We ran ωB97M(2)//PBE0-D3(BJ) on the gas-phase reaction Ir(Me-amd)(C2H4)2 → Ir(C2H4)2 + Me-amd (Me-amd: N,N'-dimethylacetamidinato) (remark: not checked against measurements; far from the other functionals) and found that its bond dissociation enthalpy at 298 K is 364.0 kJ/mol.
We ran PBEsol on rescaled r2SCAN geometries on a freestanding 0.41 nm thick membrane with (100) surface orientation, made of cubic gold (Au) in Fm-3m (number of atomic layers N = 2) (remark: not checked against measurements) and found that its excess energy over the bulk crystal (0 K) is 0.639 eV/atom and its excess energy per nominal surface area (0 K) is 1.23 J/m².